Computed values

At the r2SCAN level, a (20-1) slab of SrRuO3 (SRO) (#8) (SrO termination above 2 O, from the bulk band edges) shows an EA of 3.63 eV.
At the r2SCAN+U level, the (112) surface of Cr2SnTeO8 (Cmmm) (ending in 4 O over Cr2SnTe, from the bulk band edges) shows an EA of 5.36 eV.
At the HSE06 level, a BaO7Si2Zn2(110) slab (#63) (2 O termination above Si, from the bulk band edges) shows an EA of 2.71 eV.
At the r2SCAN level, the (001) surface of Cd2SnSiP4 (I-4) (ending in half a plane of P over CdSn, from the bulk band edges) shows an EA of 3.96 eV.
At the HSE06 level, a Cu2Hf3Se8Tl2(20-1) slab (#12) (Tl termination above Se, from the bulk band edges) shows an EA of 3.32 eV.
At the r2SCAN+U level, a Ca5MnO6(201) slab (#12) (a half layer of Mn termination above O, from the bulk band edges) shows an EA of 0.26 eV.
According to HSE06, a (100) slab of MgP4 (magnesium tetraphosphide) (#14) (a half layer of Mg termination above P, from the bulk band edges) has an EA of 3.12 eV.
At the r2SCAN level, a melilite-type Be2Dy2GeO7(201) slab (2 O termination above O, from the bulk band edges) (remark: 4f levels left out) shows an EA of 1.57 eV.
At the HSE06 level, an AsGdOZn(101) slab (#129) (As termination above ZnO, from the bulk band edges) shows an EA of 3.26 eV.
At the HSE06 level, a beta-magnesium molybdate(010) slab (2 O (out of 6 O) termination above Mg, a half layer of Mo, 4 O (out of 6 O) and Mg2Mo2O4, from the bulk band edges) shows an EA of 2.91 eV.
According to HSE06, a KO2Y(10-11) slab (#166) (a half layer of K termination above O, from the bulk band edges) has an EA of -1.14 eV.
At the HSE06 level, a B2BaO6Zn2(001) slab (#19) (a half layer of O termination above Ba, B, O, Zn, 3 O, Zn, BO, BO, Zn, 3 O, Zn, O, B, Ba, 2 O and Ba, from the bulk band edges) shows an EA of 1.28 eV.
According to r2SCAN, the (11-20) surface of SiO2 (P6222) (ending in half a plane of Si over 2 O, from the bulk band edges) has an EA of 1.98 eV. In the lab, SiO2 (amorphous) shows an electron affinity of 0.9 eV (300 K, approximate).
At the HSE06 level, a monoclinic copper niobate(001) slab (O termination above 2 O, from the bulk band edges) shows an EA of 5.19 eV.
According to r2SCAN+rVV10, a Gd2(C3H2O6)3·6H2O(0001) slab (#155) (Gd termination above 3 O, from the bulk band edges) has an EA of 2.75 eV.
According to HSE06, the (100) surface of Cu4FeGe2S7 (C2) (ending in CuS over CuS and GeS, from the bulk band edges) has an EA of 4.17 eV.